First-principles data

r²SCAN gives an unsupported nanowire of diameter 0.48 nm with its axis along [10-10], made of Os (P63/mmc, no. 194) (6 atoms in one repeat length) (remark: this method missed its lab check on elements' work functions; magnetic here, unlike the bulk, perhaps spuriously) a work function of 4.67 eV.

PBEsol predicts that Rh3Te8 (R-3, no. 148) (crystal structure from r2SCAN) (remark: without dispersion, so weakly bound layers or chains may lie too far apart) has a mean Fermi velocity of 4.30 ×10⁵ m/s.